[DFT-HSE06] h-BN [P63/mmc], (Be_B + v_B) complex, at the measured lattice, charge -1, spin 1/2, about C1 symmetry, nucleus: B with 3 N at 1.39 to 1.44 Å, 1.41 Å from the atom with the most spin: ¹¹B nuclear quadrupole coupling eQV_zz/h = 3.68 MHz, η = 0.41, net spin within the atom's Voronoi cell = 0.004 electrons, s contribution to the site's PAW-sphere spin magnetisation = -0.002 electrons, site-projected net spin of p character (PAW sphere) = -0.007 electrons